Simulation summary

Q: What does r²SCAN+rVV10 on r²SCAN geometries give for one impact of a neutral 50 eV Ar atom on F- and NH-containing amorphous Si3N4 after atomic rearrangement (incident along the normal, on a line that passes 0.33 Å from H 1.0 Å below the top and 0.78 Å from N 1.8 Å below the top, slab at 0 K, at the moment of the greatest force on the projectile) (remark: not checked against measurements; one trajectory, not a mean; a learned potential made the glass)?
A: The potential energy relative to the slab at rest and the projectile at infinity is 11.25 eV.

Q: What does r²SCAN+rVV10 on r²SCAN geometries give for one impact of a neutral 25 eV Ar atom on α-quartz SiO2(0001) with 9.7 geminal silanols/nm² and 5.6 added HCl/nm² (incident along the normal, aimed at a point 0.1 Å from the highest Si atom, on a line that passes 1.22 Å from Cl 0.6 Å above the top and 0.10 Å from Si 1.1 Å below the top, slab at 0 K, at the moment of the greatest force on the projectile) (remark: not checked against measurements; one trajectory, not a mean)?
A: The potential energy relative to the slab at rest and the projectile at infinity is 7.47 eV.

Q: What does r2SCAN give for one impact of a neutral 25 eV Ar atom on monoclinic HfO2(-111) hydroxylated with 2.3 nm⁻² terminal OH and 2.3 nm⁻² bridging OH (incident along the normal, on a line that passes 0.89 Å from O 1.8 Å below the top and 1.97 Å from O 1.3 Å below the top, slab at 0 K, at the moment of the greatest force on the projectile) (remark: not checked against measurements; one trajectory, not a mean)?
A: The potential energy relative to the slab at rest and the projectile at infinity is 13.21 eV.